Calculated properties

At the PBEsol level, a sheet of Cr3Se4 shows a unit cell dimension a of 3.591 Å, a nearest-neighbor distance averaged over all atoms of 2.500 Å and a thickness t measured between outermost atomic centres of 9.027 Å.
At the PBE+D3(BJ) level, VS2 [P-3m1] shows an average band velocity magnitude at E_F of 3.403 10⁵ m/s, an orientationally averaged unscreened plasma frequency of 3.940 eV, an ab-plane unscreened plasma frequency of 4.420 eV, a product of resistivity and electron mean free path, averaged over directions of 12.14 10⁻¹⁶ Ω m² and a resistivity–mean free path product in the basal plane of 9.890 10⁻¹⁶ Ω m².
According to GFN1-xTB (tight binding), HfW3Se8 [P1] has a density of electronic states g(E) within roughly 0.4 eV on either side of the Fermi level of 0.412 states/eV per atom, a G_VRH of 24.00 GPa, a VRH-averaged elastic modulus E of 60.48 GPa, a ν (Hill average) of 0.260, a speed of sound (longitudinal, polycrystalline) of 2.822 km s⁻¹ and a v_t (polycrystal) of 1.607 km s⁻¹.
At the rev-vdW-DF2 level, NbW3Te8 [Pm] shows a density of electronic states g(E) within roughly 0.4 eV on either side of the Fermi level of 0.352 states/eV per atom.
According to GFN1-xTB (tight binding), SiSn [Pmma] (-3.6% (100) biaxial strain, out-of-plane dimension fixed) (remark: without LO-TO splitting) has a highest optical phonon frequency at Γ of 535 cm-1.
At the GFN1-xTB (tight binding) level, a freestanding sheet of W2MoS5Se (uniaxial ε = -1% along the shortest lattice translation) shows an E(ε) − E(0) of 0.976 meV per atom and a σ_2D (uniaxial, tensile positive) of -1.048 N/m.
According to r2SCAN, PbHf2SiO8 [Pm] (on the lattice of TiHf2SiO8) has a directional harmonic mean hole mass ⟨1/m_h*⟩⁻¹ of 2.643 m₀.
According to optB86b-vdW, In3ScO6 [R3] has a conduction-band effective mass of 0.26 m₀.
According to r2SCAN, stishovite (silica) [P42/mnm] (remark: doubtful: it includes the strain energy of another functional's geometry) has a relative energy E_rel (reference: P3221 structure) of 132.5 meV per atom.
According to PBEsol, Mg3ZnO4 [R-3m] has a bulk modulus K of 167 GPa.
At the r2SCAN level, Al3As2Sb [P3m1] shows a calculated minimum vertical band gap of 1.233 eV.
At the revPBE level, a freestanding sheet of NiSnO2Cl2 (uniaxial strain of +1.5% parallel to the shortest primitive vector, no Poisson relaxation) (remark: doubtful) shows a WF of 5.0 eV.
According to rigid-ion Morse (force field), GeSi3O8 [Immm] (+3% biaxial strain in the (010) plane) has a volume per atom of 9 Å3/atom.
At the PBE level, zinc chromite [Fd-3m] (+2.4% biaxial strain parallel to (001)) (remark: not the ground state) shows a net magnetization of 0.9 μB/atom.
At the PBE level, CuAg2TeS3Br [Cm] (remark: doubtful) shows a static dielectric constant ε_0 of 12.
At the PBEsol level, zinc telluride [P6422] (+2.25% biaxial strain parallel to (0001)) shows an E(ε) − E(0) of 6.348 meV per atom and a mean in-plane stress σ_∥ (positive = tensile) of 1.829 GPa.